DFT results

| crystal | symmetry | method | result |
|---|---|---|---|
| C$_{8}$H$_{5}$F | P2$_{1}$, #4 | r²SCAN+rVV10 | average QTAIM charge of H 0.08 e |
| BaMnBr$_{4}$ (barium manganese bromide) | I4$_{1}$/amd, #141 | r²SCAN + SOC | orbital moment per Mn atom (M ∥ c) 0.010 Bohr magnetons; m$_{L}$(Mn) with spins along the a direction 0.014 Bohr magnetons |